The reaction Mg(C5H5)2(g) → MgC5H5* + C5H5* (dissociative adsorption; MgC5H5 goes to the Ga atom and C5H5 to the N atom) at two bonded surface atoms (bare Ga and bare N) on clean GaN (112̄0) (1.14 nm² slab cell) was studied in r²SCAN+rVV10 (remark: one fragment hasn't reached its own site), where its Mg-Ga distance in the product between the atoms that were meant to bond equals 3.13 Å and its C–N distance for the bond formed in the reaction, in the product equals 1.52 Å.